Calculated properties

compound	symmetry	case	theory	remark	result
HfAuZn4	P6/mmm	(11-20) surface, 6.4 Å film	PBEsol	-	specific surface energy 1.44 J m⁻²
Ba3NiO4	R-3c	-	HSE06	-	calculated occupied-unoccupied gap 3.534 eV; maximum local spin moment 1.516 μB
(100)-oriented Cd$_3$Mg$_2$STe$_4$ surface	Imm2	6.7 Å thick film	r2SCAN	-	electron affinity (EA) 3.41 eV
η2-CuAl	-	neutral aluminum monovacancy (next to 6 Al and 6 Cu), 30-atom simulation cell	r2SCAN	-	mean radial shift ⟨Δr⟩ of the defect's first neighbours (negative if inward) -0.050 Å; maximum atomic displacement in the host lattice 0.132 Å
MnSc$_2$Ge$_2$	P4/mbm	manganese-site copper, on 1 of 6 sublattice sites	PBEsol	not the ground state	substitution energy E$_{sub}$ -0.17 eV
PbZnTe2	P3m1	sheet, 2 layers	HSE06+D3	doubtful	ionisation energy 5.59 eV
ReTaSi	P31m	-	r2SCAN	-	density of electronic states g(E) within roughly 0.4 eV on either side of the Fermi level 0.527 states/eV per atom
(110)-oriented Ir$_5$Mo$_4$V surface	P4/mmm	7.7 Å thick film	HSE06	doubtful: it includes the strain energy of another functional's geometry	specific surface energy 3.52 J m⁻²
(010)-oriented double perovskite OsFeCa$_2$O$_6$ surface	P2$_1$/c	5.5 Å thick film	PBEsol	doubtful	electron affinity (EA) 4.12 eV
(11$\bar{2}$0)-oriented silver aluminum selenide surface	P3m1	7.4 Å thick film	mTASK	-	ionisation energy 5.92 eV
WSrO$_3$	Imma	-	LDA	-	calculated energy band gap 0.00 eV
Y$_3$LaCa$_3$Te$_8$	R$\bar{3}$m	-	r2SCAN	-	density of electronic states g(E) within roughly 0.4 eV on either side of the Fermi level 0.329 states/eV per atom
Ag$_4$Zr	-	slab cut parallel to the (110) plane, slab thickness ca. 14 Å, Miller indices {210} in the underlying cubic lattice, Cu substitution at the outermost Ag positions	HSE06	-	density of electronic states g(E) within roughly 0.2 eV on either side of the Fermi level 0.330 states/eV per atom
KAgReCl6	P312	-	PBEsol	-	maximum local spin moment 2.089 μB
BaSr2In3	-	(101) film, about 8 Å thick ({310} on the underlying cubic axes), with Ga for the outermost In	PBEsol	-	density of electronic states g(E) within roughly 0.2 eV on either side of the Fermi level 0.697 states/eV per atom
La$_5$Si$_3$O	Fmmm	silicon-site antimony (9-fold site), on 1 of 12 sublattice sites	PBEsol	-	substitution energy E$_{sub}$ -0.69 eV
VNi2Ga	I4/mmm	W substituting for V, 1 in 8	PBEsol	doubtful	length of lattice vector c 6.139 Å
A15 SnV$_3$	Pm$\bar{3}$n	vanadium-site silver, on 1 of 24 sublattice sites	AM05	doubtful: it includes the strain energy of another functional's geometry	substitution energy E$_{sub}$ 0.74 eV
MgCaBa	C2/m	calcium-site lanthanum, on 1 of 12 sublattice sites	TM	doubtful: it includes the strain energy of another functional's geometry	substitution energy E$_{sub}$ 0.46 eV
HfV$_2$MgO$_6$	R3	neutral vanadium monovacancy (site 1 of 2), 40-atom simulation cell	r²SCAN-L	-	net spin magnetization integrated over the cell 11 μB; maximum local spin moment 1.791 μB
AuK$_5$Cl$_4$	C2/m	potassium-site strontium (next to 6 Cl), on 1 of 25 sublattice sites	PBEsol	doubtful	net spin magnetization integrated over the cell 0.500 μB; maximum local spin moment 0.016 μB
Mg2Rh5CoB2	P4/mbm	neutral Mg vacancy, 40-atom cell	HSE06	doubtful: the cells may be in different spin or electronic states, so their differences needn't come from the stated change	spin polarization near the Fermi level -1.52 %; net spin magnetization integrated over the cell 11.18 μB
Cu$_2$Sr$_2$SiGe$_3$	Pm	-	PET-MAD-S 1.6 (machine-learned potential)	doubtful: this method may have relaxed the cell to another structure than the given one	ΔH$_{mix}$ relative to SrCuSi$_2$ (Cmcm) and SrCuGe$_2$ (Cmcm) 8.988 meV per atom
(11$\bar{2}$0)-oriented CdYCsBr$_6$ surface	P312	14.3 Å thick film	vdW-DF-cx	doubtful: it includes the strain energy of another functional's geometry	specific surface energy 0.22 J m⁻²
Zn$_6$MgO$_7$	Cm	zinc-site silver (site 3 of 6), on 1 of 18 sublattice sites	r²SCAN+D3(BJ)	-	net spin magnetization integrated over the cell 1 μB; maximum local spin moment 0.273 μB
lanthanum(III) tungstate	C2/c	tungsten-site chromium (4-fold site), on 1 of 6 sublattice sites	r²SCAN+rVV10	-	substitution energy E$_{sub}$ 2.00 eV
InGa2P2Sb	Imm2	(010) surface, 6.2 Å film	r2SCAN	doubtful	E$_{vac}$ − E$_F$ 4.72 eV
Pd4Bi3	I4/mmm	neutral C interstitial, 35-atom cell	r2SCAN	-	maximum atomic displacement in the host lattice 0.229 Å
Na2ThAg2Se4	C2/m	-	r2SCAN	-	lattice constant a 15.42 Å; b 4.235 Å; length of lattice vector c 7.852 Å
AgIn2AsTe2	I-4m2	-	HSE06	-	calculated energy band gap 0.49 eV
CoLi$_{17}$O$_{18}$	C2	intermediate defect pair	HSE06	doubtful: two programs disagree under PBEsol	defect–defect interaction energy (negative if attractive) -2.892 eV
antiperovskite Na$_3$SeH	-	-	r2SCAN	-	bulk modulus B 30 GPa